Computed values

r²SCAN run on V2WSi6 (C222, #21) finished: field gradient Vzz (V) = -2.66 ×10²¹ V/m², field gradient's asymmetry (V) = 0.23, quadrupole coupling size (V) = 3.34 MHz, highest NQR line (V) = 0.713 MHz, field gradient Vzz (W) = -8.89 ×10²¹ V/m², field gradient's asymmetry (W) = 0.04
r²SCAN run on HfNi4As2 (P42/mnm, #136) finished: plasma frequency = 3.39 eV, rms Fermi velocity = 2.55 ×10⁵ m/s, resistivity times mean free path = 12.3 ×10⁻¹⁶ Ω m², lowest plasma frequency = 3.09 eV, highest plasma frequency = 3.93 eV, resistivity times mean free path along best axis = 9.34 ×10⁻¹⁶ Ω m²